Simulation summary

MnGa2Al6 in No. 174 by PET-OMat-S (machine-learned potential) -> cell volume per atom 16.2 Å³/atom
Hf4CN in I-4m2 by r2SCAN -> calculated band gap 0.00 eV
Mn2Ta5 in No. 139 by MACE-MPA-0 (machine-learned potential) (remark: without LO-TO splitting) -> highest-frequency Γ mode without LO–TO splitting 191 cm⁻¹
Pd3In in No. 221, biaxial ε_∥ = +3.6%, (110) plane by LDA -> near-Fermi-level density of states (DOS, window half-width ≈ 0.2 eV) 0.758 states/eV per atom, ⟨v_F⟩ 3.705 10⁵ m/s, ΔE vs. the undeformed cell 30.98 meV/atom, average in-plane stress (tensile positive) 8.887 GPa
NaLaRuH6 in No. 216 by PBEsol+U+SOC -> harmonic mean of the directional hole effective masses 3.043 m₀
C3H6N10Te3 in P1, at 2 GPa by HSE06+D3(BJ) -> calculated band gap 0.00 eV
CS2 in No. 136 by r²SCAN+D3(BJ) (remark: doubtful) -> harmonic mean of the directional hole effective masses 0.983 m₀
Co3Ni4 in No. 139, +0.8% [001] uniaxial strain by PBEsol+DMFT -> maximum long-time d-shell magnetic moment in the paramagnetic phase 1.035 Bohr magnetons, maximum instantaneous local moment of a d shell 1.657 Bohr magnetons, mass enhancement factor 2.321